Calculated properties

- CaC2-III, B on the C site (B_C) (5-fold site), 1 in 16: r2SCAN lattice constant a 7.180 Å, lattice constant b 3.869 Å, lattice constant c 7.372 Å, mean distance from the doped site to its nearest neighbour 1.362 Å, change in volume per atom 1.089 %
- Ag3Al4 (R3m): r2SCAN lattice constant a 2.920 Å, lattice constant c 46.76 Å
- Ca5In2 (C2/c, monoclinic), Hg on the In site (Hg_In), 1 in 8: r2SCAN (remark: doubtful: a label or description may not fit the structure that was computed) lattice constant a 10.72 Å
- SrPt2Si (P3212, trigonal), Ca on the Sr site (Ca_Sr), 1 in 9: r2SCAN lattice constant a 6.151 Å, lattice constant c 7.380 Å, mean distance from the doped site to its 20 nearest neighbours 3.499 Å, change in volume per atom -0.537 %
- Fe4Co2Pt5Ni5 (Amm2, orthorhombic), Pd on the Pt site (Pd_Pt) (next to 2 Co, 4 Fe, 2 Ni and 4 Pt), 1 in 10: r2SCAN lattice constant a 3.737 Å, lattice constant b 7.492 Å, lattice constant c 14.39 Å, mean distance from the doped site to its 12 nearest neighbours 2.655 Å, change in volume per atom -0.155 %
- Sr2ZnAl3 (Cm): r2SCAN lattice constant a 11.14 Å, lattice constant b 4.715 Å, lattice constant c 7.869 Å, density 3.609 g/cm³, mean distance to the nearest neighbour 2.906 Å, β of the conventional cell 134.3 °
- Hf2Ta3 (C2/m, monoclinic): r2SCAN lattice constant a 13.91 Å, lattice constant b 4.782 Å, lattice constant c 2.952 Å, density 15.26 g/cm³, mean distance to the nearest neighbour 2.872 Å, β of the conventional cell 94.63 °
- Y4GeBi2Te (P2/m), As substituting for Te, 1 in 4: r2SCAN lattice constant a 7.569 Å, lattice constant b 4.340 Å, lattice constant c 7.538 Å, mean distance from the doped site to its 6 nearest neighbours 2.958 Å, change in volume per atom -1.189 %
- La3PtCu (C2/m, monoclinic): r2SCAN lattice constant a 20.44 Å, lattice constant b 4.076 Å, lattice constant c 6.885 Å, density 7.932 g/cm³, mean distance to the nearest neighbour 2.873 Å, β of the conventional cell 99.65 °
- MgMn2Te4 (I41/amd, tetragonal): r2SCAN lattice constant a 8.320 Å, lattice constant c 11.77 Å
- HgGa4Sb4Te (R3m, rhombohedral), As on the Sb site (As_Sb) (site 3 of 4), 1 in 16: r2SCAN lattice constant a 4.362 Å, lattice constant c 54.06 Å, mean distance from the doped site to its 4 nearest neighbours 2.537 Å, change in volume per atom -1.062 %
- Th2S2SeH2, Bi on the Se site (Bi_Se) in a sheet, 1 in 4: r2SCAN lattice constant a 4.043 Å, height between the outermost atoms 7.554 Å, mean distance from the doped site to its 12 nearest neighbours 3.168 Å, change in area per atom 0.492 %
- La3SbO3 (P-1, triclinic), Si on the Sb site (Si_Sb), 1 in 4: r2SCAN lattice constant a 4.036 Å, lattice constant b 7.291 Å, lattice constant c 11.17 Å, mean distance from the doped site to its 21 nearest neighbours 3.791 Å, change in volume per atom -0.552 %
- Sn2NiF6, Cr on the Ni site (Cr_Ni) in a sheet, 1 in 4: r2SCAN lattice constant a 5.929 Å, height between the outermost atoms 1.903 Å, mean distance from the doped site to its 6 nearest neighbours 1.927 Å, change in area per atom 2.366 %
- MoGa5 (C2/c, monoclinic): r2SCAN lattice constant a 8.803 Å, lattice constant b 5.089 Å, lattice constant c 8.953 Å
- SrCd12C13N26 (R-3, rhombohedral): HSE06 lattice constant a 12.97 Å, lattice constant c 14.54 Å
- AuAg2GeSe4 (I-4, tetragonal), Cd on the Ag site (Cd_Ag) (site 2 of 2), 1 in 8: r2SCAN lattice constant a 5.896 Å, lattice constant c 11.81 Å, mean distance from the doped site to its 4 nearest neighbours 2.702 Å, change in volume per atom 0.565 %
- Ruddlesden-Popper Ba2ZrO4 (I4/mmm, tetragonal), Ir on the Zr site (Ir_Zr), 1 in 5: r2SCAN lattice constant a 4.161 Å, lattice constant c 13.43 Å, mean distance from the doped site to its 6 nearest neighbours 2.033 Å, change in volume per atom -1.977 %
- KFeSSe (P2, monoclinic): r2SCAN lattice constant a 5.538 Å, lattice constant b 11.58 Å, lattice constant c 7.168 Å
- FeVO4 (I-4m2, tetragonal), Cl on the O site (Cl_O), 1 in 16: PBEsol lattice constant a 5.795 Å, lattice constant c 8.133 Å, mean distance from the doped site to its 2 nearest neighbours 2.306 Å
- TaCoCuAl (F-43m): r2SCAN lattice constant a 5.958 Å, density 10.38 g/cm³, mean distance to the nearest neighbour 2.580 Å, shortest distance between two atoms 2.580 Å
- Tl2O2ClBr (Pmm2, orthorhombic), Te on the Br site (Te_Br), 1 in 4: HSE06+D3 lattice constant a 3.761 Å, lattice constant b 4.134 Å, lattice constant c 8.677 Å, mean distance from the doped site to its 2 nearest neighbours 2.845 Å, change in volume per atom 0.912 %
- TaRu5Al4 (P4/mmm): r2SCAN lattice constant a 3.042 Å, lattice constant c 14.95 Å
- Sn2Ge3SiN8 (Imm2): r2SCAN lattice constant a 5.953 Å, lattice constant b 5.989 Å, lattice constant c 8.418 Å